DFT results

r²SCAN run on NaOCN in R3m finished: D_calc = 1.94 g/cm^3, E_coh per atom = 5.12 eV per atom; vs observed: density = 1.937 g/cm³ (F5_1 type)
r²SCAN run on PdBi in P4̄3m finished: magnetic moment = 0.00 μ_B/atom
r²SCAN run on Ba2Mn2As3F in Imm2 finished: formation energy per atom = -1.59 eV per atom
r2SCAN+U run on ZnMnO2 in Pna21 finished: magnetic moment = 0.00 μ_B/atom
r2SCAN+U run on Cr(BF₄)F in C2 finished: highest magnetic moment on any atom = 3.09 μB, magnetic polarization J = 0.00 T, energetic preference for ferromagnetism over the lowest-lying alternative ordering = -18 meV per magnetic atom
r2SCAN+rVV10 run on NiPtCl₆ in R3 finished: V/N = 22.1 Å^3/atom
HSE06+D3 run on Mg₃NiO₄ in Pm3̄m finished: calculated band gap = 5.15 eV
HSE run on NaP in C222₁ finished: calculated lowest direct bandgap = 1.72 eV